## SrYSb (I4/mmm), P substituting for Sb, 10% P
DFT-PBEsol results
density of states within about 0.4 eV of the Fermi level: 1.030 states/eV per atom